Simulation summary

bare Pnma-NiSi(010) (shortest cell edge along b), surface Ni atom (bonded to 6 Si, and to Ru of the adsorbate; 1.2 Å below the adsorbate-free surface's top heavy atom) beside intact adsorbed RuO4, coverage 0.89 per nm² / PBEsol ΔSCF on r2SCAN+rVV10 geometries (remark: its lab check passed, but had no case like this; the thin slab distorts; the surface is metastable, as it has a lower form; partly dissociated, with a bond stretched by over 18%; its calibration, in a metal, may not carry over; at best metastable, as a reacted form is lower) / Ni 2p3/2 binding energy (referenced to the Fermi level, calibrated to one measured line) 853.16 eV
bare NiAl(110), surface Ni atom (bonded to 6 Al and 4 Ni, and to B of the adsorbate; 0.2 Å below the adsorbate-free surface's top heavy atom) beside intact adsorbed BH3, coverage 1.08 per nm² / r2SCAN ΔSCF on r2SCAN+rVV10 geometries (remark: its lab check passed, but had no case like this) / Ni 2p3/2 binding energy (referenced to the Fermi level, calibrated to one measured line) 852.79 eV / Ni 2p3/2 binding energy shift relative to the substrate peak -0.08 eV / Ni 2p3/2 CLS in the initial-state approximation, relative to the substrate peak -0.09 eV / ΔBE_final(Ni 2p3/2) vs. substrate peak 0.01 eV